[PBEsol ΔSCF on r²SCAN+rVV10 geometries] β-Si3N4(0001) with 6.0 NH2 and 6.0 NH per nm², Si atom (in C3H9Si; bonded to 3 C, and to N of the surface) of the adsorbed product of the step N-H* + SiMe3Cl → N-SiMe3* + HCl, coverage 0.67 per nm² (remark: its lab check passed, but had no case like this; the product may have lower forms): Si 2p3/2 core-level binding energy (CLBE, from the surface's pre-adsorption vacuum level, aligned to one measured peak) = 104.57 eV, Si 2p3/2 core-level shift with respect to the substrate line = 0.01 eV
[RPBE ΔSCF on r²SCAN+rVV10 geometries] uncovered (111) face of CoSi2 with a terminal silicon–cobalt–silicon trilayer (remark: its lab check passed, but had no case like this): EB(Si 2p3/2) in the bulk (interior line, EF = 0, calibrated to one experimental peak) = 99.50 eV
[PBEsol ΔSCF on r²SCAN+rVV10 geometries] amorphous SiO2 with 4.1 Si-CH3 per nm² (remark: its lab check passed, but had no case like this; one small patch, and a learned potential made the glass): EB(Si 2p3/2) (interior site ~5 Å deep, E_vac = 0, calibrated to one experimental line) = 107.83 eV, EB(O 1s) (interior site ~5 Å deep, E_vac = 0, calibrated to one experimental line) = 537.31 eV
[HSE06 ΔSCF on r²SCAN+rVV10 geometries] Si(100)-(2×1), with one F on each dimer atom, surface Si atom (bonded to 3 Si, and to Cl of the adsorbate; 1.5 Å below the adsorbate-free surface's top heavy atom) beside reacted SiHCl3 (split into Cl2FHSi (with F from the slab, with no bond to the surface) and Cl (on Si)), coverage 0.85 per nm² (remark: its lab check passed, but had no case like this; other products may be lower): Si 2p3/2 core-level binding energy (CLBE, from the surface's pre-adsorption vacuum level, aligned to one measured peak) = 106.55 eV, Si 2p3/2 core-level shift with respect to the substrate line = 0.83 eV
[r²SCAN ΔSCF on r²SCAN+rVV10 geometries] α-Al2O3 (0001) (hydroxylated, bridging OH: 15.3 nm⁻²), Si atom (in Cl5Si2; bonded to 2 Cl and Si, and to 3 O of the surface) of the adsorbed product of the step O-H* + Si2Cl6 → O-Si(SiCl3)Cl2* + HCl (SiCl3 = trichlorosilyl), coverage 0.73 per nm² (remark: its lab check passed, but had no case like this; the product may have lower forms): Si 2p3/2 core-level binding energy (CLBE, from the surface's pre-adsorption vacuum level, aligned to one measured peak) = 106.33 eV
[RPBE ΔSCF on r²SCAN+rVV10 geometries] clean (001)-oriented C54 TiSi2 surface, surface Si atom (bonded to 3 Si and 4 Ti, and to Al of the adsorbate; 0.4 Å below the adsorbate-free surface's top heavy atom) beside intact adsorbed AlCl3, coverage 0.64 per nm² (remark: its lab check passed, but had no case like this; the thin slab distorts; the surface is metastable, as it has a lower form; at best metastable, as a reacted form is lower; a bond of the surface opens): Si 2p3/2 XPS peak position on a Fermi-referenced binding-energy scale calibrated with one measured line = 99.04 eV, Si 2p3/2 core-level shift with respect to the substrate line = -0.03 eV
[r²SCAN ΔSCF on r²SCAN+rVV10 geometries] clean NiSi(010) slab (Miller indices referred to the Pnma cell with b shortest), surface Si atom (bonded to 4 Ni and Si, and to Cl of the adsorbate; 0.1 Å below the adsorbate-free surface's top heavy atom) beside intact adsorbed SiMeCl3, coverage 0.89 per nm² (remark: its lab check passed, but had no case like this; the thin slab distorts; the surface is metastable, as it has a lower form; at best metastable, as a reacted form is lower): Si 2p3/2 XPS peak position on a Fermi-referenced binding-energy scale calibrated with one measured line = 99.93 eV, Si 2p3/2 core-level shift with respect to the substrate line = 0.36 eV, Si 2p3/2 XPS shift due to initial-state effects, measured from the substrate's own peak = 0.34 eV, final-state term of ΔEB(Si 2p3/2) relative to the substrate peak = 0.02 eV
[PBEsol ΔSCF on r²SCAN+rVV10 geometries] (2×2)-O/Ru(0001) (0.25 ML, hcp hollow), Si atom (bonded to 2 N and 2 C) of intact adsorbed SiMe2(NMe2)2, coverage 0.99 per nm² (remark: its lab check passed, but had no case like this; the hole is probably overscreened in this small cell): Si 2p3/2 XPS peak position on a Fermi-referenced binding-energy scale calibrated with one measured line = 100.98 eV
[RPBE ΔSCF on r²SCAN+rVV10 geometries] clean W(110), Si atom (bonded to 2 N and 2 C) of intact adsorbed SiMe2(NMe2)2, coverage 0.88 per nm² (remark: its lab check passed, but had no case like this; at best metastable, as a reacted form is lower; the hole is probably overscreened in this small cell): Si 2p3/2 XPS peak position on a Fermi-referenced binding-energy scale calibrated with one measured line = 101.99 eV
[r²SCAN ΔSCF on r²SCAN+rVV10 geometries] bare NiAl(110), Si atom (in C6H18N3Si; bonded to 3 N, and to Ni of the surface) of reacted SiH(NMe2)3 (split into C6H18N3Si (on Al and Ni) and H (on Ni)), coverage 1.08 per nm² (remark: its lab check passed, but had no case like this; other products may be lower): Si 2p3/2 XPS peak position on a Fermi-referenced binding-energy scale calibrated with one measured line = 101.01 eV